Calculated properties

the gas-phase dissociative electron attachment e⁻ + ZnClBr → ZnBr + Cl⁻ / B2GP-PLYP-D3(BJ)//ωB97X-D3(BJ) (remark: not checked against measurements) / thermochemical threshold at 0 K: 0.77 eV